First-principles data

Task: estimate the PET-OMAD-S (machine-learned potential) result for K2Pd2PtTe4 (C2/m).
Answer: mean atomic volume 29.5 Å3/atom

Task: estimate the MEAM (force field) result for Mn2FeNi (Pmm2) (at 2 GPa).
Answer: mean atomic volume 11.8 Å3/atom